compound & space group & functional & calculated band gap [eV] \\
\hline
Sr2FeWO6 & P21/c & HSE06 & 2.12 \\
Ba₁₆Ti₇SnSe₃₂ & Cm, monoclinic & HSEsol & 2.63 \\